Simulation summary

Compound	Symmetry	Functional	Remark	Result
NaBiO2	Cc, monoclinic	HSE06+D3	-	ΔE_f -1.37 eV/atom
Ru3Rh2Si5	P4/mmm	DFT (r2SCAN)	-	net magnetization 0.00 μ_B/atom
Li2FeSiO4	Pnma, orthorhombic	r²SCAN+U	-	volumetric mass density 3.21 g/cc; signed distance to the hull of all other phases (positive above) 6 meV atom⁻¹
Fe2MoAl	Fm-3m	DFT (r2SCAN)	-	net magnetization 0.00 μ_B/atom
Dy2O2Te	P-3m1, trigonal	DFT-PBE	4f moments left out	net magnetization 0.00 μ_B/atom
Co5Sc2O12	P-1, triclinic	DFT-PBE	-	maximum on-site magnetic moment 0.46 μ_B; μ_0M_s 0.00 T; abs(P(E_F)) 0.0 %; energy advantage of parallel spin alignment over the best alternative arrangement -1 meV per magnetic atom
U2Mn3FeGe4	C2/m, monoclinic	DFT (r2SCAN)	-	V/N 18.1 Å^3/atom
BaPd2As2	P4/mmm	DFT (r2SCAN)	-	K_0 63 GPa
LuScN2	R-3m, rhombohedral	DFT (r2SCAN)	-	V/N 12.3 Å^3/atom
Ru2ZrGe	Fm-3m, cubic	DFT-PBE	-	volumetric mass density 9.81 g/cc; atomisation energy per atom 6.46 eV/atom; total DOS at the Fermi energy 0.02 per eV per atom
Ag2HgO2	C2/m, monoclinic	r²SCAN+rVV10	-	volumetric mass density 8.72 g/cc; signed distance to the hull of all other phases (positive above) 90 meV atom⁻¹; atomisation energy per atom 2.76 eV/atom
MnAu3	Pmmn	DFT (r2SCAN)	-	maximum on-site magnetic moment 4.31 μ_B; μ_0M_s 0.76 T; abs(P(E_F)) 22 %; energy advantage of parallel spin alignment over the best alternative arrangement 26 meV per magnetic atom